crystal  symmetry  functional  result
Zr3O4TeS  I4mm, #107  hybrid DFT (HSE06)  theoretical least direct gap 1.86 eV
ordered MnRh2Se1.5S2.5  R3m, #160  DFT (r2SCAN)  formation energy -0.71 eV/atom